Computed values

CaZr4O8 (space group R-3m) by SevenNet-0 (machine-learned potential) -> modulus of rigidity (Hill average) 28.30 GPa, isotropic Young's modulus in the Voigt–Reuss–Hill (VRH) scheme 73.73 GPa, elastic constant C11 153.7 GPa, elastic constant C12 60.92 GPa, elastic constant C13 32.09 GPa, elastic constant C33 65.60 GPa
RbLi6BiO6 (space group R-3m), on the lattice of KLi6BiO6 by mBJ (remark: doubtful) -> direction-averaged hole mass m_h (harmonic mean) 1.587 m_e